r2SCAN+rVV10 run on amorphous Ge43Si17Se40 (remark: a learned potential made the glass) finished: ρ = 4.374 g/cm^3, Young's modulus (Y) = 42.553 GPa, mean coordination = 3.183, mean nearest-neighbour bond distance = 2.422 Å, formation energy per atom = -0.091 eV per atom
r2SCAN+rVV10 run on a-ZrO₂-La₂O₃-Al₂O₃-Nb₂O₅ (22.6 mol% La₂O₃, 18.2 mol% Al₂O₃ and 5.1 mol% Nb₂O₅, balance ZrO₂) (remark: a learned potential made the glass) finished: ρ = 5.26 g/cm^3
a learned potential run on amorphous Si88Sr12 oxide finished: ρ = 2.475 g/cm^3, atomic density = 65.723 atoms/nm³, average coordination number of the cations = 4.293
r2SCAN meta-GGA run on amorphous Al₂₃Cu₂₄Ni₄₁P₁₂ alloy (remark: a learned potential made the glass) finished: ρ = 6.85 g/cm^3
r2SCAN+rVV10 run on a-Ti₀.₇₇Nb₀.₁₆Ta₀.₀₇O₂.₁₁₅ (remark: a learned potential made the glass) finished: ρ = 4.400 g/cm^3, Young's modulus (Y) = 113.364 GPa, average coordination number of the cations = 5.648, mean nearest-neighbour bond distance = 1.951 Å, formation energy per atom = -3.183 eV per atom
r2SCAN+rVV10 run on amorphous Al36Si34Y30 oxynitride with 11% N (remark: a learned potential made the glass) finished: ρ = 3.56 g/cm^3
r2SCAN+rVV10 run on amorphous Ge23Sb11Se42S24 (remark: a learned potential made the glass) finished: ρ = 3.97 g/cm^3
r2SCAN+rVV10 run on amorphous Si86P14 oxide (remark: a learned potential made the glass; the cells have voids) finished: ρ = 2.21 g/cm^3
r2SCAN+rVV10 run on a-Sn₀.₅₉In₀.₂₇Ga₀.₁₄O₁.₇₉₅ (remark: a learned potential made the glass) finished: ρ = 6.58 g/cm^3
r2SCAN+rVV10 run on a-Si₀.₅₈Y₀.₃₇Al₀.₀₅OxNy (N/(N+O) = 0.15) (remark: a learned potential made the glass) finished: ρ = 3.62 g/cm^3
r2SCAN+rVV10 run on a-Al₀.₇₇P₀.₂₃O₁.₇₃ (remark: a learned potential made the glass) finished: ρ = 2.951 g/cm^3, Young's modulus (Y) = 114.533 GPa, average coordination number of the cations = 4.410, mean nearest-neighbour bond distance = 1.747 Å, formation energy per atom = -3.008 eV per atom
a learned potential run on a-Ge₃₈Se₃₈.₄Te₂₃.₆ finished: ρ = 4.679 g/cm^3, atomic density = 32.012 atoms/nm³, mean coordination number ⟨r⟩ = 2.798
r2SCAN+rVV10 run on a-As₂₇Ge₂₈S₁₉Te₂₆ (remark: a learned potential made the glass) finished: ρ = 4.621 g/cm^3, Young's modulus (Y) = 26.522 GPa, mean coordination = 2.833, mean nearest-neighbour bond distance = 2.485 Å, formation energy per atom = -0.016 eV per atom
a learned potential run on a-Al₂O₃-SiO₂ (38.9 mol% Al₂O₃, balance SiO₂) finished: ρ = 2.541 g/cm^3, atomic density = 75.696 atoms/nm³, average coordination number of the cations = 4.183
r2SCAN meta-GGA run on amorphous W78Al22 (remark: a learned potential made the glass; some cells are partly ordered) finished: ρ = 15.5 g/cm^3
r2SCAN+rVV10 run on a-Zr₀.₉₂La₀.₀₈OxNy (N/(N+O) = 0.12) (remark: a learned potential made the glass) finished: ρ = 5.64 g/cm^3